DFT results

crystal, space group, case, method, remark, result
HgZn2S3, P3m1, -, Stillinger-Weber (force field), -, G_VRH 27.06 GPa; E_VRH 73.47 GPa; C11 128.8 GPa; C12 66.18 GPa; C13 64.11 GPa; C33 126.7 GPa
Mn2TiS4 (manganese titanium sulfide), "Cm, no. 8", "(010) surface plane, 8.0-Å-thick slab", PET-OMat-S (machine-learned potential), -, γ_surf 0.5 J m-2
LaNbSi3 (lanthanum niobium silicide), "P63/mmc, no. 194", -, DFT (r2SCAN), -, V/N 20 Å3/atom
Hf3ZrBi2As2 (hafnium zirconium bismuth arsenide), "P3m1, no. 156", "P_As (next to 6 Hf), 1 out of 8", DFT (r2SCAN), -, electronic density of states near the Fermi level (within about 0.4 eV) 0.294 states/eV per atom
Ca2 Cr1 O7 P1, "Cm, no. 8", "F_i^{×}, periodic cell with 33 atoms", hybrid DFT (HSE06), -, calculated HOMO-LUMO gap 1.214 eV; net spin magnetisation per cell 2 μB; highest spin magnetic moment among all atomic sites 0.967 μB
Al2Se3, I41md, "neutral Se vacancy (2-fold site), 30-atom cell, Al-rich", MS1, doubtful: it includes the strain energy of another functional's geometry, defect formation energy 1.7 eV
La2AlSi (lanthanum aluminum silicide), "Amm2, no. 38", "(010) surface plane, 4.5-Å-thick slab", DFT (LDA), doubtful, electronic density of states near the Fermi level (within about 0.2 eV) 1.229 states/eV per atom
ordered CoIn0.2Al0.8 (110) surface, "P4/mmm, no. 123", 8.0-Å-thick slab, DFT (r2SCAN), -, mean nearest-neighbour (NN) spacing 2.439 Å; film thickness (nucleus to nucleus) 6.980 Å; smallest interatomic separation 2.380 Å
TaNbNi, Fmmm, "neutral Ta vacancy, 36-atom cell, from the pure elements", DFT (r2SCAN), -, defect formation energy 3.5 eV
CuGeAsS, R3m, "(11-20) surface, 3.8 Å film", HSE12s, -, calculated band gap 1.8 eV
ordered Sn0.3125Ge0.5625Si0.125, "Cm, no. 8", "Sn_Ge^{×} (site 7 of 9), periodic cell with 48 atoms", DFT (r2SCAN), -, mean outward NN displacement Δr around the defect 0.130 Å; largest host-atom relaxation distance 0.132 Å
antifluorite disodium selenide, -, -, GW (G0W0@PBE), -, calculated largest energy gap near the Fermi level 3.625 eV; calculated HOMO-LUMO gap 3.625 eV
Pd3Au8, C2/m, "(001) surface, 9.9 Å film", PET-MAD-S 1.6 (machine-learned potential), -, γ_surf 1.4 J m-2
I2 S2 Zr1, "C2/m, no. 12", -, rVV10, -, calculated largest energy gap near the Fermi level 1.197 eV; calculated HOMO-LUMO gap 1.197 eV
RuOsTe4, P2/m, -, DFT (r2SCAN), -, V/N 23 Å3/atom
C2 N3 Nb1 Zr4, "Cm, no. 8", -, DFT (PBEsol), -, lattice parameter a 11.21 Å; lattice parameter b 6.475 Å; cell length c 13.64 Å
Pb2 S2 Se1 Sn1, "Pm, no. 6", "Br_S (site 4 of 4), 1 out of 8", r2SCAN+SOC, -, substitutional energy 0.1 eV
InGaAl5P7 (indium gallium aluminum phosphide), "R3m, no. 160", "V_P^{×} (site 4 of 7), periodic cell with 42 atoms", EV93, -, highest spin magnetic moment among all atomic sites 0.064 μB
Ti-Ir-Au compound Ti4IrAu, "P4/mmm, no. 123", "Cu_Ir, 1 out of 4", optPBE-vdW, -, substitutional energy 1.7 eV
Ti-Ta-Mo compound TiTa2Mo5, "I4/mmm, no. 139", -, DFT (r2SCAN), -, lattice parameter a 6.366 Å; cell length c 6.371 Å
NaIrS2 (sodium iridium sulfide), "P-3m1, no. 164", "(10-10) surface plane, 12.6-Å-thick slab", DFT (r2SCAN), -, CBM depth below vacuum 4.2 eV
ordered AlAs0.625Sb0.375, "P1, no. 1", "Ge_Sb (site 3 of 3), 1 out of 6", WC, -, calculated largest energy gap near the Fermi level 0.551 eV; calculated HOMO-LUMO gap 0.000 eV
HfPtPd2, Cmcm, "(001) surface, 4.6 Å film", DFT (LDA), doubtful: it includes the strain energy of another functional's geometry, γ_surf 2.2 J m-2
Co-Ni-Mn compound CoNiMn2, "P4/mmm, no. 123", -, rMS-RPBEl, -, net spin moment 2.3 Bohr magnetons per atom